Within TM, cubic W3Pt (Pm-3n) (+2% (001) biaxial strain) is found to have a density of states within about 0.2 eV of the Fermi level of 0.923 states/eV per atom, an energy relative to the unstrained cell of 25.71 meV/atom and a mean in-plane stress, positive in tension of 12.74 GPa.
tetragonal TaPd (P4/nmm) (-1.5% (001) biaxial strain) was studied in HSE06, where its density of states within about 0.2 eV of the Fermi level equals 0.331 states/eV per atom and its mean Fermi velocity equals 7.385 10⁵ m/s.
tetragonal Fe4IrPd3 (P4/mmm) was studied in PBEsol+DMFT, where its largest lasting moment of a d shell in the paramagnet equals 2.819 μB and its largest instantaneous moment of a d shell equals 2.952 μB.
monoclinic CsCN5O2 (Cc) (constrained to the RbCN5O2 lattice) was studied in evGW0@PBEsol, where its theoretical smallest direct gap equals 6.752 eV.